near-interfacial V_O defect containing 2 added H atoms, a-Al2O3 on a-SiO2, 1.7 Å into the amorphous SiO2 from interface 1; TASK (remark: one site in one model; a metastable level in HSE06; the same calculation in HSE06 missed its lab check); transition level above valence band of amorphous Al2O3 (+2/+1): 5.42 eV; transition level above valence band of amorphous Al2O3 (+1/0): 1.04 eV